Sb2Se3 (Pnma) (ε_biax = -0.75% in the (100) plane) was studied in PBE+D3(BJ), where its longest Sb–X distance (X = first-shell neighbor) equals 3.084 angstrom and its strain along the (100) plane normal equals 0.735 %.

Within PBE, CdSb (Pbca) (ε_biax = +1% in the (001) plane) is found to have a longest Sb–X distance (X = first-shell neighbor) of 3.208 angstrom and a strain along the (001) plane normal of -0.807 %.